Computed values

Q: What does r²SCAN+rVV10 give for a surface Cu atom (bonded to 9 Cu, and to 2 C of the adsorbate; 0.2 Å above the adsorbate-free surface's top heavy atom) beside intact adsorbed tricarbonyl(1,3-cyclohexadiene)ruthenium on bare Cu(111) slab (adsorbed at a surface density of 1.14 × 10¹⁴ per cm²) (remark: partly dissociated, with a bond stretched by over 18%; at best metastable, as a reacted form is lower)?
A: The Cu-Cu bond length (min) is 2.48 Å, the longest Cu-Cu bond distance is 2.65 Å, the shortest Cu(surface)–C(adsorbate) bond length is 2.40 Å and the longest surface–adsorbate Cu–C bond is 2.48 Å.